We ran r2SCAN meta-GGA on Pd8AuAl2 in C2/m and found that its ρλ along the worst axis is 15.6 ×10⁻¹⁶ Ω m².
When CuSnSeF in P4/nmm is calculated with r2SCAN meta-GGA, the selenium 4p occupation number per atom is 4.8, the band center ε_4p − E_VBM of occupied Se states is -3.75 eV, the fluorine 2p occupation number per atom is 5.6 and the band center ε_2p − E_VBM of occupied F states is -6.43 eV.
We ran r²SCAN+rVV10 on C16H13NO3S in P-1 and found that its ΔEf is -0.1 eV/atom.
When Ca2IrInN in P4/mmm is calculated with r2SCAN meta-GGA, the atomic volume is 20 A^3/atom.